Simulation summary

CuAu-ordered GaAlN2 in P-4m2
functional: PET-OMat-S (machine-learned potential)
average volume per atom: 11.2 Å3/atom

3C-silicon carbide, -2% uniaxial strain parallel to [001]
functional: GW (G0W0@LDA)
calculated VBM–CBM gap: 1.99 eV
observed: unstrained SiC (3C, F-43m): band gap 2.36 eV (approximate)